## m-hafnium oxide, point defect Ag_{Hf}, net spin 1 μB at charge +2 and 0 μB at charge +1, in a metastable form at charge +1
HSE results
remark: such energies were too low in their lab check
vertical emission energy if radiative (electron capture at charge +2): 4.33 eV